Computed values

Within r2SCAN+U, Ra<sub>2</sub>SrPuO<sub>6</sub> (P2<sub>1</sub>/c) is found to have an average atomic basin volume of radium from Bader analysis of 27.8 Å³, an average atomic basin volume of strontium from Bader analysis of 15.9 Å³, an average atomic basin volume of plutonium from Bader analysis of 13.6 Å³ and an average atomic basin volume of oxygen from Bader analysis of 15.4 Å³.
KCrP<sub>2</sub>SeS<sub>6</sub> (C2) was studied in r2SCAN+rVV10, where its effective mass of electrons along the crystallographic b axis equals 1.7 m_e, its electron effective mass m<sub>e</sub>* at 20° to [101] equals 24 m_e and its electron effective mass m<sub>e</sub>* at 2° to [10−1] equals 36 m_e.
Within r2SCAN+rVV10, K₃Sc₂UTe₆ (C2/m) is found to have an electron occupation of the 3p subshell per potassium atom of 6.0, a K 3p-band center vs. VBM (occupied states) of -14.96 eV, an electron occupation of the 3d subshell per scandium atom of 1.6, a Sc 3d-band center vs. VBM (occupied states) of -2.87 eV, an electron occupation of the 6d subshell per uranium atom of 2.0 and an electron occupation of the 5f subshell per uranium atom of 3.2.
LaRhSi (P4/nmm) was studied in DFT (r2SCAN), where its solar absorptance α<sub>s</sub> (opaque) equals 47 %, its fraction of daylight transmitted by a 10-nm-thick film equals 29 %, its spectral extent of optical hyperbolicity equals 0.00 eV and its mean interband ε″ (800–2500 nm) equals 35.